We ran DFT-HSE06 on La₆RuSn₂ (P6̄2m) and found that its DOS within ~0.2 eV of E_F is 0.825 states/eV per atom.